Within DFT (PBEsol), Li incorporated on the Sn sublattice (Li(Sn)) in D019 Mn3Sn (1 in 6) is found to have a ΔE_sub of 1.92 eV.